Q: What does r2SCAN with a full core hole give for an O atom (neighbours Ga at 1.85 Å (which has 4 O), Zn at 1.97 Å (4 O), In at 2.11 Å (5 O), Zn at 2.46 Å (3 O); 3.19 Å from the defect) at an O vacancy (charge 0; the missing O was bonded to 2 In and 2 Zn; nearest metals Zn at 1.7 Å, Zn at 1.8 Å, In at 2.4 Å, In at 2.7 Å and Zn at 2.7 Å) in In-Ga-Zn oxide (amorphous, 5:1:3 metal atomic ratio) (spectrum broadened by 1 eV, photon energies calibrated using the experimental ZnO peak) (remark: such values missed their lab check; a learned potential made the glass)?
A: The O K-edge absorption threshold (taken at a cross-section of 0.25 Mb) is 531.85 eV, the spectral centroid Ec of the oxygen K-edge absorption in the range 528 to 548 eV is 538.40 eV and the energy of the sole O K-edge XANES peak is 534.9 eV.

Task: estimate the r2SCAN+rVV10 + transition-state theory with a kT/h prefactor result for V_O near the a-HfO2/a-InGa3Zn2O8 interface (5.5 Å into the amorphous HfO2 from interface 2, total charge 0, reaction: the O vacancy + H2 → 2 H on its cations) (remark: one path at one site in one model; the H2 is bound to the site; may include a change elsewhere in the stack; more than one step, with one saddle converged; a lower spin state wasn't relaxed; not checked against measurements).
Answer: common logarithm of the zero-point-corrected back-reaction rate in s⁻¹ at 125 °C -14.7 and common logarithm of the zero-point-corrected back-reaction rate in s⁻¹ at 400 °C -3.2